Crystal, Space group, Theory, Result
CaLa₂Co, "R3m, No. 160", r²SCAN, density 4.53 g/cm³
W₂CoRh₅, "Amm2, No. 38", r²SCAN, states at the Fermi level 0.48 per eV per atom
V3MnIr6, P21/m, r²SCAN, net moment 0.00 μB per atom
chalcopyrite CdSiAs₂, "I4̄2d, No. 122", r²SCAN, electron mass (in the ab plane) 0.091 m_e; electron mass (along c) 0.078 m_e
Ba2Pd6SnSb, C2/m, r²SCAN, nearest neighbours (Pd–Sb) 2.63 Å; nearest neighbours (Pd–Sn) 2.64 Å; nearest neighbours (Ba–Pd) 3.29 Å
KAgBiCl₅, "C2/c, No. 15", r2SCAN+rVV10, electron mass (along c) 0.40 m_e; electron mass (normal to the bc plane) 10 m_e; electron mass (along b) 43 m_e
Ag₂HfF₈, "P3̄m1, No. 164", r²SCAN, energy above hull 121 meV/atom; cohesive energy 4.20 eV/atom; density 5.51 g/cm³
Zr2NiP, Amm2, r²SCAN, colour CIELAB (L*) 78; colour CIELAB (a*) -5; colour CIELAB (b*) 8; colour CIELAB (C*) 9